Simulation summary

Within hybrid DFT (HSE06), a (100)-oriented surface of β-ZrSi [#63] (5.6 Å film) is found to have a calculated energy band gap of 0.0 eV. Measurements on bulk ZrSi (phase not stated) find a band gap of 0 eV (metallic, no gap).
Within hybrid DFT (HSE06), N substituting for O in La2BiO2 [I4/mmm] (1 in 10) is found to have a density of states N(E) averaged over approximately E_F ± 0.4 eV of 0.146 states/eV per atom.
Within DFT-PBEsol, Cd substituting for Al (next to 7 Al and 5 W) in W2MoAl8 [C2/m] (1 in 24) is found to have an energy of substitution of 1.7 eV.
Within r²SCAN+D3(BJ)-ATM, a (100)-oriented surface of ScNb₂Si₂ [#127] (17.1 Å film) is found to have a surface energy per unit area of 2.9 J/m^2.
Within DFT (LDA), Se-site Bi (site 3 of 4) in MgCd₅Se₄Te₂ [#156] (1 in 12) (remark: doubtful) is found to have a net μ_spin per cell of 0.376 μB and a maximum site-projected spin moment of 0.065 μB.
Within DFT (LDA), BiCoO₃ [#62] is found to have a density of states N(E) averaged over approximately E_F ± 0.4 eV of 0.606 states/eV per atom.
Within hybrid DFT (HSE06), CaMnCl₄ [#10] (remark: doubtful) is found to have a m_h* (harmonic average over directions) of 1.601 m0.
A (101̄1)-oriented surface of hexagonal Y₂O₃ [#164] (11.1 Å film) was studied in r²SCAN+D3(BJ), where its ionization energy equals 1.9 eV.